First-principles data

- Co4FeZn3 [P4/mmm, #123]: DFT (r2SCAN) (remark: doubtful; without LO-TO splitting) maximum zone-center phonon frequency (no LO-TO splitting) 293 cm-1
- S2Se4Zr3 [R3, #146], at 1.5 GPa: rVV10 (remark: without LO-TO splitting) maximum zone-center phonon frequency (no LO-TO splitting) 295 cm-1